Crystal; Case; Method; Remark; Result
bare TiN(100); "Mo(CO)6 adsorbed on a full inhibitor layer of HCOOH (bound by HCOOH → CHO2* + ½ H2; 5.6 per nm²), less one molecule per cell,, 1.78 nm² cell, gas at 10 Pa"; transition-state theory on optB88-vdW//r2SCAN+rVV10; "not checked against measurements; its electronic state is in doubt; with estimated vibrations"; log10 of the equilibrium fractional coverage by the intact molecule, ignoring reactions (250 °C) -5.3
bare W(110); "reaction ZrCp(NMe2)3 → C11H22N3Zr* + H* (by C-H scission; ZrCp(NMe2)3 = (cyclopentadienyl)tris(dimethylamido)zirconium) at a full inhibitor layer of aniline (bound by aniline → C6H6N* + ½ H2; 2.7 per nm²), less one molecule per cell,, 1.48 nm² cell"; optB88-vdW//r2SCAN+rVV10; not checked against measurements; "transition-state energy (relative to the separated reactants) -0.66 eV; activation barrier (from the adsorbed state) 0.76 eV; shift of the transition-state energy by the inhibitor (inhibited less uninhibited surface, each at its best site) 2.15 eV; reaction energy (from the separated reactants to the adsorbed products) -1.55 eV"
a-MoO3 surface (4.1 OH nm⁻²) representing the native oxide of molybdenum; reaction Hf(MeCp)2Me2 → HfC13H17* + CH3* (Hf(MeCp)2Me2 = dimethylbis(methylcyclopentadienyl)hafnium), 1.46 nm² periodic slab model; HSE06-D3(BJ)//r2SCAN+rVV10; "not checked against measurements; its electronic state is in doubt; one patch of a glass that a learned potential made; the path was followed in a higher electronic state; the product isn't quite the equation's"; reaction energy (from the separated reactants to the adsorbed products) -2.99 eV
bare Cu(111); "reaction HfCp2Me2 → HfC11H13* + CH3* (HfCp2Me2 = bis(cyclopentadienyl)dimethylhafnium) at a full inhibitor layer of aniline (bound by aniline → C6H6N* + ½ H2; 5.4 per nm²), less one molecule per cell,, 1.48 nm² cell, gas at 10 Pa"; transition-state theory on rev-vdW-DF2//r2SCAN+rVV10; "not checked against measurements; a surface atom is drawn up, over an unknown barrier; from a constrained structure, not a true saddle; the final products' energy is unknown; with estimated vibrations"; "log10 of the net rate per site in s⁻¹, ignoring competing reactions (150 °C) -51.1; log10 of the net rate per site in s⁻¹, ignoring competing reactions (250 °C) -41.7; log10 of the net rate per site in s⁻¹, ignoring competing reactions (350 °C) -35.3"
bare Ru(0001) slab; "reaction Hf(OtBu)4 → C16H35HfO4* + H* (by C-H scission; Hf(OtBu)4 = tetrakis(tert-butoxo)hafnium) at a full inhibitor layer of (dimethylamino)trimethylsilane (bound by SiMe3(NMe2) → SiC5H14N* + ½ H2; 1.9 per nm²), 10 Pa gas pressure, 1.57 nm² cell"; transition-state theory on optB88-vdW//r2SCAN+rVV10; "not checked against measurements; an unconfirmed saddle; the inhibitors move aside, over an unknown barrier; with estimated vibrations"; "Arrhenius activation energy of the reaction from the adsorbed state (250 °C) 1.02 eV; log10 of the rate constant of the reaction from the adsorbed state in s⁻¹ (250 °C) 1.5"
methylated amorphous SiO2 with 2.8 × 10¹⁴ Si-CH3/cm² and 1.4 × 10¹⁴ OH/cm² (SiOCH model); "reaction CoCp(CO)2 → Co(C5H5)(CO)* + CO (CoCp(CO)2 = dicarbonyl(cyclopentadienyl)cobalt) at a full inhibitor layer of acetic acid (bound by AcOH + OH* → C2H3O2* + H2O; 0.7 per nm²), 1.45 nm² periodic slab model"; optB88-vdW//r2SCAN+rVV10; "not checked against measurements; one patch of a glass that a learned potential made; the slab may have a lower form"; "transition-state energy (relative to the separated reactants) 1.27 eV; activation barrier (from the adsorbed state) 2.20 eV; shift of the transition-state energy by the inhibitor (inhibited less uninhibited surface, each at its best site) 0.25 eV; reaction energy (from the separated reactants to the adsorbed products) 1.10 eV; reaction energy (from the separated reactants to the separated products) 1.43 eV"
amorphous HfO2 with 6.7 OH per nm²; "HfCl4 adsorbed on a full inhibitor layer of 1,2,4-triazole (bound by triazole + OH* → C2H2N3* + H2O; 4.2 per nm²), 1.19 nm² cell"; transition-state theory on rev-vdW-DF2//r2SCAN+rVV10; "not checked against measurements; one patch of a glass that a learned potential made; with estimated vibrations"; "Arrhenius activation energy of molecular desorption (250 °C) 1.23 eV; log10 of the rate constant of molecular desorption in s⁻¹ (150 °C) 3.5; log10 of the rate constant of molecular desorption in s⁻¹ (250 °C) 6.3; log10 of the rate constant of molecular desorption in s⁻¹ (350 °C) 8.2"
amorphous Al2O3 with 7.2 OH/nm²; "reaction [C6H6N]* + GaCl3 → Cl* + [C6H6N]GaCl2 at a full inhibitor layer of aniline (bound by aniline + OH* → C6H6N* + H2O; 4.5 per nm²), less one molecule per cell,, 10 Pa gas pressure, 1.11 nm² cell"; transition-state theory on HSE06-D3(BJ)//r2SCAN+rVV10; "not checked against measurements; from a constrained structure, not a true saddle; one patch of a glass that a learned potential made; the slab has a lower form; with estimated vibrations"; "log10 of the net rate per site in s⁻¹, ignoring competing reactions (150 °C) 1.1; log10 of the net rate per site in s⁻¹, ignoring competing reactions (250 °C) 2.3; log10 of the net rate per site in s⁻¹, ignoring competing reactions (350 °C) 1.9"
amorphous TiO2 with 4.1 OH per nm², carrying the product of O-H* + Ru(chd)(CO)3 → O-Ru(CO)3(chd·H)*; reaction Ru(CO)3(chd·H)* + H2 → RuH(CO)3* + chd·H2, 1.46 nm² cell; r2SCAN+rVV10; one patch of a glass that a learned potential made; length of the new Ru-H bond in the product 1.61 Å
unpassivated (010)-oriented NiSi (Pnma axes, with b the smallest lattice constant); "reaction Hf(NMe2)4 → C8H23HfN4* + H* (by C-H scission; Hf(NMe2)4 = tetrakis(dimethylamido)hafnium) at a full inhibitor layer of aniline (bound by aniline → C6H6N* + H*; 2.7 per nm²), less one molecule per cell,, 10 Pa gas pressure, 1.13 nm² cell"; transition-state theory on optB88-vdW//r2SCAN+rVV10; "not checked against measurements; an unconfirmed saddle; assumes that the H is carried off; the slab has a lower form; with estimated vibrations"; "log10 of the net rate per site in s⁻¹, ignoring competing reactions (150 °C) -9.8; log10 of the net rate per site in s⁻¹, ignoring competing reactions (250 °C) -9.3; log10 of the net rate per site in s⁻¹, ignoring competing reactions (350 °C) -9.1"
Si(100)-(2×1), with one Cl on each dimer atom; reaction Cl* + Si3H8 → SiH3* + SiH2(SiH3)Cl, 1.18 nm² cell, gas at 10 Pa; transition-state theory on optB88-vdW//r2SCAN+rVV10; "r2SCAN+rVV10 missed its lab check on sticking probabilities; a higher saddle may lie on the way; a lower path may exist; other bonds change too; the saddle covers only part of the step"; "log10 of the net rate per site in s⁻¹, ignoring competing reactions (150 °C) -16.3; log10 of the net rate per site in s⁻¹, ignoring competing reactions (250 °C) -13.5; log10 of the net rate per site in s⁻¹, ignoring competing reactions (350 °C) -11.6; log10 of the net rate per site in s⁻¹, ignoring competing reactions (450 °C) -10.2"
model ruthenium native oxide, disordered RuO2 on Ru(0001), OH density 3.8 per nm²; "reaction [C5H7O2]* + MoCl5 → Cl* + [C5H7O2]MoCl4* at a full inhibitor layer of acetylacetone (enol) (bound by Hacac + OH* → C5H7O2* + H2O; 2.5 per nm²), 10 Pa gas pressure, 1.57 nm² cell"; transition-state theory on optB88-vdW//r2SCAN+rVV10; "not checked against measurements; from a constrained structure, not a true saddle; its electronic state is in doubt; one patch of a glass that a learned potential made; the top may be a constrained point on the way into the layer; with estimated vibrations"; log10 of the rate constant of the reaction from the adsorbed state in s⁻¹ (400 °C) -3.0
bare CoSi2(111), ending in a Si-Co-Si trilayer; "reaction [C6H5N]H* + MoO2Cl2 → [C6H5N]MoOCl2(OH)* at a full inhibitor layer of aniline (bound by aniline → C6H6N* + H*; 3.6 per nm²), 1.10 nm² cell"; r2SCAN+rVV10; not checked against measurements; reaction energy (from the separated reactants to the adsorbed products) -0.80 eV
amorphous WO3 slab with a surface OH density of 4.1 per nm², modeling the native oxide on tungsten; reaction Si(nPr)(OMe)3 → Si(nPr)(OMe)2* + OMe* (Si(nPr)(OMe)3 = trimethoxy(propyl)silane), 1.46 nm² periodic slab model; HSE06-D3(BJ)//r2SCAN+rVV10; "r2SCAN+rVV10 missed its lab check on barriers; a higher saddle may lie on the way; an unconfirmed saddle; one patch of a glass that a learned potential made"; "activation barrier (from the adsorbed state) 1.03 eV; transition-state energy (relative to the separated reactants) -0.19 eV"
wurtzite-type CoO(0001) surface with a bridging OH coverage of 5.7 nm⁻² (model of the native oxide of Co); reaction Mo(C6H6)2 → Mo(C6H6)* + C6H6, 1.40 nm² periodic slab model; HSE06-D3(BJ)//r2SCAN+rVV10; "not checked against measurements; a structure isn't fully relaxed"; "reaction energy (from the separated reactants to the adsorbed products) 0.24 eV; reaction energy (from the separated reactants to the separated products) 0.29 eV"
β-Si3N4(0001) with 6.0 Cl and 6.0 NH per nm²; (cyclopentadienyl)tris(dimethylamido)hafnium adsorbed, 1.50 nm² cell; transition-state theory on r2SCAN+rVV10; not checked against measurements; log10 of the rate constant of molecular desorption in s⁻¹ (150 °C) 12.7
bare Rh(111) slab; "MoO2Cl2 adsorbed on a full inhibitor layer of (dimethylamino)trimethylsilane (bound by SiMe3(NMe2) → SiC5H14N* + ½ H2; 2.0 per nm²), less one molecule per cell,, 0.99 nm² periodic slab model"; r2SCAN+rVV10; r2SCAN+rVV10's magnetism here may be an artefact; "shortest distance from the molecule's Mo to the surface's Rh 2.64 Å; height of the precursor's Mo above the undisturbed layer's top heavy atom -2.6 Å; net Bader charge of the adsorbed molecule -0.78 e"
bare Pt(111) slab; "reaction [C4H7O]* + MoO2Cl2 → Cl* + [C4H7O]MoO2Cl* at a full inhibitor layer of butanal (bound by butanal → C4H7O* + ½ H2; 5.4 per nm²), less one molecule per cell,, 10 Pa gas pressure, 1.67 nm² cell"; transition-state theory on rev-vdW-DF2//r2SCAN+rVV10; "not checked against measurements; from a constrained structure, not a true saddle; the product can fall back, so it assumes a further step that takes 1 s; the reference layer relaxed to a lower form; the top may be a constrained point on the way into the layer; with estimated vibrations"; "log10 of the net rate per site in s⁻¹, ignoring competing reactions (250 °C) -16.5; log10 of the net rate per site in s⁻¹, ignoring competing reactions (400 °C) -15.8; log10 of the net rate per site in s⁻¹, ignoring competing reactions (550 °C) -15.4"
bare Co(0001) slab; "reaction MoCl5 → MoCl4* + Cl* at a full inhibitor layer of butanal (bound by butanal → C4H7O* + ½ H2; 6.1 per nm²), 10 Pa gas pressure, 1.47 nm² cell"; transition-state theory on optB88-vdW//r2SCAN+rVV10; "not checked against measurements; a product has no bond to the surface, and might desorb; an unconfirmed saddle; the adsorbed precursor is ionized, so this holds only at about one per cell; the inhibitors move aside, over an unknown barrier; the product can fall back, so it assumes a further step that takes 1 s; with estimated vibrations"; "log10 of the net rate per site in s⁻¹, ignoring competing reactions (250 °C) -14.0; log10 of the net rate per site in s⁻¹, ignoring competing reactions (400 °C) -11.1; log10 of the net rate per site in s⁻¹, ignoring competing reactions (550 °C) -9.4"
bare Ir(111) slab; "HfCl4 adsorbed on a full inhibitor layer of butanethiol (bound by BuSH → C4H9S* + ½ H2; 5.7 per nm²), less one molecule per cell,, 10 Pa gas pressure, 1.59 nm² cell"; transition-state theory on r2SCAN+rVV10; "not checked against measurements; with estimated vibrations"; log10 of the equilibrium fractional coverage by the intact molecule, ignoring reactions (250 °C) -3.6